Compound  Space group  System  Functional  Isomer shift against Ir metal (Ir) [mm/s]
Ni3Ir  Pnma  193Ir Mössbauer spectrum  r2SCAN meta-GGA  1.03
Fe3Ni3Ir2  Immm  193Ir Mössbauer spectrum  r2SCAN meta-GGA  0.79
Ba2IrN  I-42d  193Ir Mössbauer spectrum  r2SCAN+rVV10  1.93
NbIrZn  Cmcm  193Ir Mössbauer spectrum  r2SCAN meta-GGA  1.65
La6IrBr10  P-1  193Ir Mössbauer spectrum  r2SCAN+rVV10  3.63
Fe2Rh5Ir  I4/mmm  193Ir Mössbauer spectrum  r2SCAN meta-GGA  0.80